DFT results

Task: estimate the DFT-r2SCAN result for rutile-type TaO2.
Answer: width of the clear window above the lowest plasmon 0.94 eV, width of the hyperbolic range of photon energy 1.93 eV, chroma C* 1, lightness L* 67, redness a* 0.00 and yellowness b* 0.00

Task: estimate the r2SCAN+rVV10 result for BaCa2Bi2 (P-3m1).
Answer: density 5.26 g/cm³, energy above competing phases -28 meV/atom and cohesive energy 3.48 eV/atom

Q: What does DFT-r2SCAN give for ordered Ta0.5Nb0.5C (P63/mmc, no. 194)?
A: The phonon-limited resistivity at 300 K along the best direction in r2SCAN is 38.89 μΩ cm, the ratio of the highest to the lowest resistivity by direction in r2SCAN is 1.18, the phonon-limited resistivity at 77 K by Ziman's formula in r2SCAN is 5.63 μΩ cm, the rise of the phonon-limited resistivity with temperature at 300 K in r2SCAN is 0.41 % per K, the Drude lifetime of the electrons at 300 K is 8.5 fs and the plasma energy in r2SCAN is 3.64 eV.

Task: estimate the r2SCAN+rVV10 result for KInTe2 (potassium indium telluride) (I4/mcm, no. 140).
Answer: density 5.01 g/cm³, energy above competing phases -95 meV/atom and cohesive energy 3.03 eV/atom

Task: estimate the r2SCAN+rVV10 result for intermetallic PtCu7 (Fm-3m, no. 225).
Answer: net moment 0.0 μB/atom

Q: What does DFT-r2SCAN give for Cs2LiAlCl6 (cesium lithium aluminum chloride) (Fm-3m, no. 225)?
A: The density is 3.30 g/cm³, the energy above competing phases is 38 meV/atom and the cohesive energy is 3.52 eV/atom.

Q: What does r2SCAN+rVV10 give for AgBiSeCl2 (Cmcm, no. 63)?
A: The density is 6.21 g/cm³ and the cohesive energy is 2.98 eV/atom.

Task: estimate the HSE06+D3 result for Ga(NH2)Te (Cmc21, no. 36).
Answer: net moment 0.0 μB/atom

Task: estimate the r2SCAN, static, by perturbation theory result for RbLiWO4 (Pc).
Answer: powder's static d 1.05 pm/V and static d for like polarisations in the best direction 1.49 pm/V

Q: What does optB86b-vdW give for TlInBr2 (thallium indium bromide) (Pmmn, no. 59)?
A: The density is 6.08 g/cm³ and the energy above competing phases is 8 meV/atom.

Q: What does DFT-HSE06 give for KReP2 (potassium rhenium phosphide) (P63/mmc, no. 194)?
A: The calculated band gap is 1.2 eV.

Q: What does DFT-r2SCAN give for intermetallic Hf3In4 (P4/mbm, no. 127)?
A: The density is 10.16 g/cm³, the energy above competing phases is 132 meV/atom, the cohesive energy is 4.22 eV/atom and the states at Fermi level is 0.70 per eV per atom.